Simulation summary

Formula & Symmetry & Case & measured & Method & Remark & Result \\
\hline
MgIn2S4 & Fd-3m & - & - & PET-MAD-S 1.6 (machine-learned potential) & - & formation enthalpy -1.07 eV atom⁻¹ \\
NbTi3Si3Ge & Pm & - & - & PBE & - & density of electronic states g(E) within roughly 0.4 eV on either side of the Fermi level 0.573 states/eV per atom \\
Na2ScCPO7 & P2_1/m & - & - & HSE06 & - & calculated largest spacing between adjacent energy levels near the Fermi level 6.561 eV; calculated energy gap between occupied and unoccupied states 6.561 eV \\
ordered Hf0.5Zr0.5N & P4/mmm & - & - & rev-vdW-DF2 & - & calculated band gap 0.00 eV \\
(11-20) ordered Mg0.5Cd0.5S surface & P3m1 & slab thickness = 8.2 Å & - & PBE+D3(BJ) & doubtful: it includes the strain energy of another functional's geometry & γ_surf 0.60 J/m^2 \\
WC-type NbN & P-6m2 & (11-20) surface, 7.3 Å film & NbN (phase not stated): work function 3.92 eV & PBEsol & - & work function 4.14 eV \\
MoO3 & Pm-3m & - & - & AM05 & - & density of electronic states g(E) within roughly 0.4 eV on either side of the Fermi level 0.198 states/eV per atom \\
SnC3Si8 & C222 & - & - & PBEsol & - & average distance from C to its 4 nearest neighbors 1.993 Å \\
CuSe & Pmmn & nanosheet, 1-layer & - & LDA & - & density of electronic states g(E) within roughly 0.2 eV on either side of the Fermi level 0.393 states/eV per atom \\
(110) chalcopyrite AgGaS2 surface & I-42d & slab thickness = 4.1 Å & - & r²SCAN & - & γ_surf 0.39 J/m^2 \\
CoAg & P4/nmm & - & - & PET-OMat-S (machine-learned potential) & - & formation enthalpy 0.22 eV atom⁻¹ \\
Al3GaNAs3 & Cm & - & - & PBE & - & mh* (harmonic average over directions) 0.223 m0; mixing energy relative to Ga4NAs3 and Al4NAs3 in the I-42m structure -1.797 meV/atom \\
ordered AlP0.2As0.8 & R3m & - & - & PET-OMat-S (machine-learned potential) & - & lowest optical phonon frequency at Γ (imaginary shown as negative) 53.01 cm⁻¹ \\
Co2Ni3Al5 & Cmmm & Al_{Ni}⁰ defect (site 1 of 2), 40-atom supercell, referenced to the pure elements & - & r²SCAN+rVV10 & doubtful: it includes the strain energy of another functional's geometry & defect formation energy 1.62 eV \\
(010) NiAuSn8 surface & C222 & slab thickness = 11.6 Å & - & LDA & doubtful & density of electronic states g(E) within roughly 0.2 eV on either side of the Fermi level 0.476 states/eV per atom \\
(11-20) HfZrCN surface & R3m & slab thickness = 4.9 Å & - & SevenNet-0 (machine-learned potential) & - & γ_surf 2.81 J/m^2 \\